CaHfP (P4/nmm) / DFT (r2SCAN) / formation energy -0.97 eV per atom
Sr3NF3 (Pm-3m) / DFT (r2SCAN) / formation energy -2.94 eV per atom